{"formula": "C2Ge2PbSi3", "sg": "Cmm2, orthorhombic", "case": "pressure: 5 GPa", "xc": "DFT-r2SCAN", "atomic volume [A^3/atom]": 16.1}